Formula	Symmetry	Case	Theory	Density of states within about 0.4 eV of the Fermi level [states/eV per atom]
β-niobium subcarbide	P3̄1m	Cr_Nb center, 1-in-18 replacement	DFT-PBEsol	0.486
Mo12PtSi3	Pmmm	neutral Mo vacancy (site 4 of 5), 32-atom cell	r2SCAN+SOC	0.603